Calculations on an O atom (neighbours Ga at 1.84 Å (which has 5 O), Ga at 1.90 Å (3 O), Ga at 2.04 Å (5 O); 3.22 Å from the defect) at an O vacancy holding one H (charge 0; as H on metal; the missing O was bonded to 3 Ga; nearest metals Ga at 1.9 Å, Ga at 2.1 Å, Ga at 2.3 Å, Ga at 3.1 Å and Ga at 3.1 Å) in a-Ga<sub>2</sub>O<sub>3</sub> with LAK on r²SCAN geometries (remark: not checked against measurements; a learned potential made the glass; this form is never the stable one in HSE06) yield a one-third of the trace of the ¹⁷O hyperfine tensor of -137 MHz, a smallest-magnitude ¹⁷O A-tensor principal component of -125 MHz, a principal ¹⁷O HFCC (middle in magnitude) of -125 MHz and a largest-magnitude ¹⁷O A-tensor principal component of -162 MHz.

Calculations on the gas-phase dissociative electron attachment e⁻ + NbCl4(NCO) → NbCl3(NCO)⁻ + Cl with CCSD(T)//ωB97X-D3(BJ) (remark: not checked against measurements; a large triples correction) yield a thermochemical threshold at 0 K of 0.39 eV.

Calculations on a Si atom (bonded to 1 F at 1.59 Å, 1 O at 1.63 Å and 2 Si at 2.32 to 2.33 Å; bonded to the added F; 0.6 Å into the Si from the Si/SiO2 interface at the channel's lower face) at a Si dangling bond (backed by two Si and one O) with added F (charge 0; at the Si/SiO2 interface at the channel's lower face) in a stack of HfO2/SiO2 on Si(001) (model 2) with PBEsol ΔSCF on HSE06 geometries (remark: atoms' shifts narrowly missed their lab check; one small model of the interface; the frozen core made Si's shifts 12% too large in test molecules) yield a Si 2p XPS chemical shift from the mean binding energy inside the defect-free silicon of 1.61 eV, a Si 2p binding energy shift due to initial-state effects, relative to the line averaged over the silicon interior before the defect is introduced of 0.86 eV and a core-hole relaxation contribution to the Si 2p photoelectron binding-energy shift, with zero at the mean line inside the defect-free silicon of 0.75 eV.

With DFT (PBEsol), we obtain for Ar on W's site at the 1/2⟨111⟩ edge dislocation in W (Im-3m) (Burgers vector 1/2⟨111⟩, line along ⟨112⟩, glide plane (110), one defect per 7.7 Å of line) (remark: the same calculation in r2SCAN missed its lab check) a defect–dislocation binding energy, positive for attraction of 2.61 eV.

With HSE06 hybrid DFT, we obtain for an O vacancy holding one H in amorphous In-Al oxide (In:Al = 2:1) (mean over sites, Fermi level at the conduction band minimum, against ½O2 and ½H2) (remark: a learned potential made the glass; not checked against measurements; some of its traps are shallow in r2SCAN, and may ionise in a larger cell; at some sites another trap is over 1 eV lower) a defect formation energy, q = -1 of 4.51 eV.

With HSE06 hybrid DFT, we obtain for a complex of a C dopant on a N site and a Zr dopant on an Al site in aluminum nitride (AlN) (charge -1, spin 1/2, about Cs symmetry, nucleus: N with 4 Al at 1.89 to 1.91 Å, 3.52 Å from the atom with the most spin) an e²Qq/h (¹⁴N) of -0.14 MHz, a quadrupole asymmetry parameter of 0.27, a Voronoi spin population of the atom of 0.018 electrons, a local s-channel spin population (PAW-sphere projection) of 0.001 electrons and a p-orbital spin population in the atom's PAW sphere of 0.001 electrons.

With RPBE//rev-vdW-DF2, we obtain for an adlayer of TiCp on Si/Ti-terminated Ti5Si3(0001) (1.44 nm² of surface per periodic cell) (remark: not checked against measurements) an average formation energy per adsorbate with respect to solid Ti, CH<sub>4</sub> gas and H<sub>2</sub> gas, 2.1 adsorbates/nm² of 4.42 eV and an average formation energy per adsorbate with respect to solid Ti, CH<sub>4</sub> gas and H<sub>2</sub> gas, 3.5 adsorbates/nm² of 5.36 eV.

With DFT-LDA, we obtain for wurtzite GaN with 16.7% Ca and 8.33% Nb on the cation sublattice (zero external stress, single Ga<sub>36</sub>Ca<sub>8</sub>Nb<sub>4</sub>N<sub>48</sub> SQS cell, concerted ferroelectric switching via layered hexagonal geometry) (remark: the same calculation in r2SCAN+rVV10 missed its lab check; real films switch at far lower fields) a homogeneous-switching coercive field from the path's steepest slope, forward of 30.8 MV/cm and an intrinsic E<sub>c</sub> from the steepest slope of the path (backward) of 27.7 MV/cm.

With r²SCAN+rVV10, we obtain for a free-standing (10-11) film of 6 cation layers cut from hexagonal (P-3m1) La2O3 (indexed on a 3.9 × 3.9 × 6.1 Å cell, 2×1 cell, with 3 HF taken up on each face per 55 Å² cell) (remark: not checked against measurements) a mean metal–ligand bond length of surface OH species attached to 4 metal centres of 2.65 Å and an average q<sub>Bader</sub> of surface OH bound to 4 cations of -0.78 e.

Calculations on a complex of a P-on-In antisite and a P-on-In antisite in indium phosphide (InP) (charge +2, Cs symmetry, local vibrational mode: the 10th highest of 12 found about its light atoms, in a phonon gap) with r2SCAN meta-GGA (remark: its lab check passed, but had no case like this; the defect has a further local mode, which wasn't calculated; further local modes may be missing; may depend on the cell's size and k-points) yield a mode frequency (harmonic) of 194 cm-1.

With ωB97M-V//ωB97X-D3(BJ), we obtain for the gas-phase protolysis Al(CH3CH(CH3)O)(CH3)2 + CH3CH2OH → Al(CH3CH2O)(CH3)2 + CH3CH(CH3)OH a H(products) − H(reactants) at 298 K of 0.5 kJ mol⁻¹, a ΔG of reaction at 100 °C and 1 bar of -0.9 kJ mol⁻¹, a ΔG of reaction at 200 °C and 1 bar of -1.4 kJ mol⁻¹, a ΔG of reaction at 300 °C and 1 bar of -2.0 kJ mol⁻¹ and a ΔG of reaction at 400 °C and 1 bar of -2.6 kJ mol⁻¹.

Calculations on a complex of substitutional Sn and a Cr interstitial in silicon (Si) (charge +1, spin 5/2, about C2v symmetry, nucleus: Cr with 9 Si at 2.48 to 2.78 Å and 1 Sn at 2.84 Å, part of the defect and with the most spin) with HSE06 hybrid DFT (remark: transition-metal guests' couplings missed their lab check; the orbital term is left out, and may be large) yield an A<sub>iso</sub>(⁵³Cr) of 17.5 MHz and an anisotropic hyperfine constant b of ⁵³Cr (A∥ = a + 2b) of -0.04 MHz.

Calculations on an O atom (bonded to 3 In and 1 Zn; 4.00 Å from the defect) at interstitial H (charge +1; as a hydroxyl; nearest metals In at 2.5 Å, In at 2.6 Å, Ga at 2.6 Å, Zn at 2.7 Å and In at 2.7 Å) in amorphous mixed oxide of indium, gallium and zinc in the atomic proportions 2:1:3 with HSE06 on r²SCAN geometries (remark: such values missed their lab check; a learned potential made the glass) yield a ¹⁷O quadrupole coupling C_Q (eQV_zz/h) of 2.44 MHz.

With r²SCAN+rVV10, we obtain for the ligand transfer F* + HCOOH → HCOO* + HF, which hands HCOO to a top Zr atom (originally bonded to 5 F and 3 O) on F-terminated m-ZrO<sub>2</sub>(-111) (18.0 F nm⁻²) (simulation cell with a 1.33 nm² cross-section parallel to the surface) (remark: the starting site has a lower form; the surface is metastable, as it has a lower form) a zero-point correction to the activation barrier from the adsorbed state of -0.11 eV, a zero-point correction to the apparent activation barrier, measured from the separated reactants of -0.04 eV and a ZPE correction to the adsorption energy before reaction of 0.07 eV.

With r²SCAN+rVV10, we obtain for the ligand transfer F* + Hacac → acac* + HF, which hands acac to a top Ba atom (originally bonded to 7 F) on (111)-oriented BaF<sub>2</sub> surface (simulation cell with a 1.48 nm² cross-section parallel to the surface) a q<sub>Bader</sub>(F, reacting atom) at the TS of -0.75 e, a q<sub>Bader</sub>(H, reacting atom) at the TS of 0.73 e and a q<sub>Bader</sub>(O, reacting atom) at the TS of -1.29 e.

Calculations on thermal ALD of WSi<sub>2</sub> on the Si-terminated (112) face of WSi<sub>2</sub> in its tetragonal structure (WOCl<sub>4</sub> pulse then SiH<sub>2</sub>I<sub>2</sub> pulse) (doses: 10 Pa for 2 s then 100 Pa for 10 s, with 5 s purges) with a mean-field microkinetic model on r²SCAN+rVV10//rev-vdW-DF2 (worse than guessing on published processes) (remark: this model missed its lab check; some by-products' volatility is assumed; saturation is unsure, as dense layers rebuild the surface; no growth of WSi2, with solid SiO2 favoured; that may be false, as this functional puts deposition too far uphill; not yet steady) yield a net Si atom uptake per ALD cycle at 200 °C of 0.025 atoms/nm² and a net W atom uptake per ALD cycle at 200 °C of 0.00 atoms/nm².

Calculations on RuH(PF<sub>3</sub>)<sub>2</sub>(ads) → Ru(PF<sub>3</sub>)<sub>2</sub>(ads) + H(ads) on RuAl(110) with mixed Al/Ru termination with RPBE//rev-vdW-DF2 (remark: this method puts whole depositions too far uphill; a pose with a barely broken bond is lower) yield a reaction energy with each species adsorbed separately of -0.36 eV.

Calculations on an O atom (bonded to 3 Ga; 3.14 Å from the defect) at an O vacancy (charge +2; the missing O was bonded to 2 Ga and 1 Zn; nearest metals Zn at 2.0 Å, Ga at 2.3 Å, Ga at 2.6 Å, In at 3.0 Å and Ga at 3.7 Å) in amorphous In-Ga-Zn oxide (In:Ga:Zn = 1:4:1) with r2SCAN meta-GGA (remark: not checked against measurements; a learned potential made the glass; includes a lasting rearrangement of the glass; without the cell's charged background, about 0.2 eV higher per unit of positive charge; with the core hole its sign may differ) yield an O 1s binding energy shift without final-state effects, relative to the O average in the defect-free film of 0.74 eV and an initial-state O 1s core-level shift (CLS) from the same atom's binding energy in the pristine structure of 0.13 eV.

With rev-vdW-DF2, we obtain for the band of the Si-O stretch of OH bonded to Si (one mode per cell) at the reacting site after the step O-H* + SiPh(OMe)3 → O-SiPh(OMe)2* + MeOH on amorphous SiO2 with 4.1 OH per nm² (1.5 nm² cell) (remark: one small patch, and a learned potential made the glass; the product may have lower forms) an average bond length for the stretching mode of 1.619 Å.

With DFT (PBEsol), we obtain for the Si impurity on the (111) surface of cubic cobalt (Co) (#225) (Si adatom in a terrace hcp hollow of the unreconstructed stepped (332) surface, 11.3 Å terraces separated by close-packed B steps with triangular microfacets, one adatom per 7.3 Å of step) (remark: converged only to about 0.04 eV) a work function change relative to the clean surface of -0.09 eV.

With HSE06 hybrid DFT, we obtain for cation-deficient wurtzite ZnO with 2.08% of cation sites vacant to compensate Ce on 2.08% of cation sites (0 GPa, Zn<sub>46</sub>CeO<sub>48</sub> quasirandom supercell, single configuration) (remark: not checked against measurements) a c-axis longitudinal speed of sound under open-circuit conditions of 6.35 km/s.

With DFT (PBEsol), we obtain for the band of the symmetric Ru-C stretch of CH2 bonded to C and two Ru (mixed with the skeletal bend at CH2 bonded to C and two Ru; one mode per cell) at the reacting site after the step ZnEt2 → ZnEt* + Et* on Ru(0001), with a quarter layer of O in hcp hollows (2×2) (1.0 nm² cell) (remark: the product may have lower forms) an average bond length for the stretching mode of 2.171 Å.

With r2SCAN meta-GGA, we obtain for a complex of a Ca dopant on an Y site and an O-site vacancy in cubic yttrium oxide (#206) (charge state +1, at the Y site with 6 O neighbors at 2.28 Å) (remark: such values missed their lab check) an initial-state O 1s core-level binding energy shift relative to the pristine crystal for an atom 3.7 Å from the defect center of 0.33 eV, an initial-state O 1s core-level binding energy shift relative to the pristine crystal for an atom 3.8 Å from the defect center of 0.28 eV, an initial-state O 1s core-level binding energy shift relative to the pristine crystal for an atom 4.4 Å from the defect center of 0.50 eV, an initial-state O 1s core-level binding energy shift relative to the pristine crystal for an atom 5.0 Å from the defect center of 0.52 eV and an initial-state O 1s core-level binding energy shift relative to the pristine crystal for an atom 5.3 Å from the defect center of 0.59 eV.

With r2SCAN meta-GGA, we obtain for vacancy-mediated Y diffusion on the B sublattice in cubic boron nitride (BN) (#216) (path: the lowest for long-range travel, charge -3) (remark: not checked against measurements) a lowest eigenvalue of the saddle-point elastic dipole tensor relative to the orientation-averaged ground state (positive for lattice expansion) of -24.0 eV, a middle eigenvalue of ΔP = P<sub>saddle</sub> − ⟨P<sub>ground</sub> state⟩, with ⟨ ⟩ the average over orientations (positive for lattice expansion) of 5.0 eV and a maximum eigenvalue of the elastic dipole difference P<sub>saddle</sub> − ⟨P<sub>gs</sub>⟩, with ⟨ ⟩ the average over orientations (positive = expansive) of 26.0 eV.